r2SCAN+rVV10 run on Ba11Ta6S26 (space group P1, no. 1) finished: avg. Bader vol. (Ba) = 26.8 Å3, avg. Bader vol. (Ta) = 11.8 Å3, avg. Bader vol. (S) = 29.0 Å3
DFT (r2SCAN) run on RhSe (space group R3m) finished: avg. Bader vol. (Rh) = 16.1 Å3, avg. Bader vol. (Se) = 19.7 Å3
DFT (r2SCAN) run on Yb6RuO12 (space group R-3) finished: avg. Bader vol. (Yb) = 11.9 Å3, avg. Bader vol. (Ru) = 10.2 Å3, avg. Bader vol. (O) = 13.2 Å3
DFT (r2SCAN) run on SrPt6Au6 (space group Immm, no. 71) finished: avg. Bader vol. (Sr) = 16.7 Å3, avg. Bader vol. (Pt) = 17.4 Å3, avg. Bader vol. (Au) = 19.1 Å3
DFT (r2SCAN) run on Sr2Au4ZnGe3 (space group P-4m2, no. 115) finished: avg. Bader vol. (Sr) = 18.8 Å3, avg. Bader vol. (Au) = 25.6 Å3, avg. Bader vol. (Zn) = 15.4 Å3, avg. Bader vol. (Ge) = 19.1 Å3
DFT (r2SCAN) run on ZrTi3Rh2 (space group P4mm) finished: avg. Bader vol. (Zr) = 17.5 Å3, avg. Bader vol. (Ti) = 12.1 Å3, avg. Bader vol. (Rh) = 21.5 Å3
DFT (r2SCAN) run on SrCaSn(PO4)2 (space group P21/m, no. 11) finished: avg. Bader vol. (Sr) = 16.8 Å3, avg. Bader vol. (Ca) = 12.9 Å3, avg. Bader vol. (Sn) = 27.6 Å3, avg. Bader vol. (P) = 2.7 Å3, avg. Bader vol. (O) = 15.6 Å3
DFT (r2SCAN) run on ZrPt2Al4 (space group Pnma, no. 62) finished: avg. Bader vol. (Zr) = 15.5 Å3, avg. Bader vol. (Pt) = 34.1 Å3, avg. Bader vol. (Al) = 8.0 Å3
DFT (r2SCAN) run on BaMg6Au4 (space group P-6m2, no. 187) finished: avg. Bader vol. (Ba) = 27.7 Å3, avg. Bader vol. (Mg) = 7.3 Å3, avg. Bader vol. (Au) = 41.6 Å3
DFT (r2SCAN) run on La2MgRh3As4 (space group P-4m2) finished: avg. Bader vol. (La) = 21.6 Å3, avg. Bader vol. (Mg) = 6.0 Å3, avg. Bader vol. (Rh) = 19.8 Å3, avg. Bader vol. (As) = 21.3 Å3
DFT (r2SCAN) run on Sc2IrGa2 (space group P4/mbm, no. 127) finished: avg. Bader vol. (Sc) = 11.1 Å3, avg. Bader vol. (Ir) = 26.9 Å3, avg. Bader vol. (Ga) = 18.8 Å3
DFT (r2SCAN) run on Zr4C3P (space group P63/mmc, no. 194) finished: avg. Bader vol. (Zr) = 12.0 Å3, avg. Bader vol. (C) = 15.1 Å3, avg. Bader vol. (P) = 21.8 Å3